{"formula": "CsGeI2Br", "sg": "Pmmm, no. 47", "xc": "PBE", "hole mass (harmonic mean over directions) [m_e]": 0.362}
{"formula": "TiSi2O6", "sg": "C2, no. 5", "case": "(001)-plane biaxial strain: -2%", "xc": "PBE", "calculated smallest direct gap [eV]": 4.345}
{"formula": "γ-germanium monotelluride", "xc": "r²SCAN+rVV10", "remark": "doubtful: it includes the strain energy of another functional's geometry", "energy relative to the rocksalt structure [meV/atom]": -4.93}
{"formula": "cubic cobalt monogermanide", "xc": "PET-OMat-S+D3(BJ) (machine-learned potential)", "volume [Å³ per atom]": 12}
{"formula": "GaInY3N5", "sg": "R3m, no. 160", "xc": "HSE03", "calculated band gap [eV]": 2.1}
{"formula": "Ga4InP4Sb", "sg": "R3m, no. 160", "case": "uniaxially strained by +0.5% along [0001]", "xc": "PET-OMAD-S (machine-learned potential)", "volume [Å³ per atom]": 23}
{"formula": "PdPt3SiGe3", "sg": "Pm", "case": "-1.5% biaxial strain in the (001) plane, other dimensions held", "xc": "PET-OMAD-S (machine-learned potential)", "energy relative to the unstrained cell [meV/atom]": 8.215, "mean in-plane stress, positive in tension [GPa]": -5.756}
{"formula": "AlIn2Sb3", "sg": "P3m1, no. 156", "xc": "PET-OMat-S (machine-learned potential)", "volume [Å³ per atom]": 34}
{"formula": "AlCuRu2", "sg": "Pmn21, no. 31", "case": "(001)-plane biaxial strain: +4.5%", "xc": "WC", "calculated band gap [eV]": 0.0}
{"formula": "AlPdMg2", "sg": "F-43m, no. 216", "xc": "vdW-DF", "formation energy [eV per atom]": -0.4}
{"formula": "ZrTi2Ba3O9", "sg": "Cmmm, no. 65", "xc": "optB88-vdW", "remark": "doubtful: it includes the strain energy of another functional's geometry", "formation energy [eV per atom]": -3.5}
{"formula": "Cu5Ni4Co", "sg": "P-6m2, no. 187", "case": "(0001)-plane biaxial strain: -2.25%", "xc": "EAM (force field)", "energy relative to the unstrained cell [meV/atom]": 13.26, "mean in-plane stress, positive in tension [GPa]": -8.823}